With rev-vdW-DF2, we obtain for Mo(CO)6 adsorbed on Si-terminated tetragonal MoSi2(112) precovered with 8.5 CO per nm² (1.65 nm² cell) (remark: this method missed its lab check on clean surfaces; the surface itself rearranges; the layer rearranges into a lower form than its reference; an adsorbed state may be short-lived; may include a further rebuilding of the surface; the layer is metastable) an adsorption energy E_ads (negative = bound) of 0.09 eV and a weakening of adsorption relative to the clean surface (positive if weaker) of 0.63 eV.
With optB86b-vdW on r²SCAN geometries, we obtain for Ru migration by the vacancy mechanism in IrAl (Pm-3m) (starting from Ru on Al's site and a vacancy of Al, whose lowest pair has Ru moved to Ir's site) (remark: not checked against measurements; an upper bound; activation energies built on it missed their lab check) an Em (3D) of 1.90 eV and a highest saddle-point energy for solute jumps, relative to the most stable solute–vacancy pair of 1.66 eV.
Calculations on O on N's site next to Sc on Ga's site in wurtzite GaN (P63mc) (charge +1, atom: O with 3 Ga at 2.01 to 2.03 Å and 1 Sc at 2.08 Å, part of the defect) with r²SCAN ΔSCF (remark: such values missed their lab check) yield an O 1s binding energy minus that of oxygen substituting for nitrogen in charge state +1 of -0.08 eV, an initial-state component of the O 1s XPS chemical shift, referenced to oxygen substituting for nitrogen in the +1 charge state of -0.21 eV and a final-state contribution to the O 1s core-level shift relative to O on the N site in charge state +1 of 0.13 eV.
With rev-vdW-DF2, we obtain for the band of the symmetric Si-C stretch of CH3 bonded to Si (mixed with the symmetric Si-O stretch of O bonded to two Si; one mode per cell) at the reacting site before the step O-SiMe3* + ZrCl4 → O-ZrCl3* + SiMe3Cl (earlier: SiMe3(NMe2) binds at O-H and loses NMe2 as HNMe2) on hydroxylated α-cristobalite SiO2(101) (single silanols, 4.9 OH/nm²) (1.6 nm² cell) (remark: not checked against measurements; less sure, as it couples to atoms that were held) an infrared band strength per cell for out-of-plane polarisation of 4.5 km/mol.
With HSE06, we obtain for interstitial H near the Si2N2O/Si(001) interface (0.4 Å into the amorphous Si2N2O from interface 2, bonded to 1 N at charge +1, bonded to 1 N at charge -1) (remark: one site in one model; one charge is only metastable; the H stays a proton, with its electrons on the stack's own atoms; this method missed its lab check; includes rebonding) a configuration-coordinate difference ΔQ between the +1 and -1 charge states of 11.2 amu^½ Å.
With ωB97M-V//r²SCAN+rVV10, we obtain for the reaction O-SiMe3* + WF6 → O-WF5* + SiMe3F (inhibitor's displacement; following O-H* + SiMe3(NMe2) → O-SiMe3* + HNMe2; the grafted Si is bonded to one O of the surface) on OH-terminated α-Al2O3(0001) with a bridging-OH coverage of 15.3 per nm² (1.37 nm² cell) (remark: not checked against measurements) a reaction energy for the lowest-energy site found, between separated reactants and separated products of -0.99 eV.
Calculations on a vacant oxygen site near the boundary between (11-20)-oriented ZnO and its amorphous Al2O3 overlayer (4.2 Å into the amorphous Al2O3 from interface 1, at a site bonded to 3 Al) with TASK (remark: one site in one model; shallow levels aren't counted; a lower structure may be missing) yield a charge state stable throughout the band gap of ZnO of 2 e.
Calculations on the reaction Ti(N(CH3)2)2(NH3)(Cp)* → Ti(N(CH3)2)(NH3)(Cp)* + N(CH3)2* on N/Ti-terminated TiN(100) with harmonic transition-state theory on rev-vdW-DF2 (remark: this method missed its lab check on barriers; the barrier may be too low, as DFT didn't follow the whole path) yield a log10 kf(200 °C) in s⁻¹ of 6.1, a log10 kf(300 °C) in s⁻¹ of 7.1, a log10 kf(400 °C) in s⁻¹ of 7.9 and a log10 kb (s⁻¹ per site, unit coverages) at 300 °C of 4.2.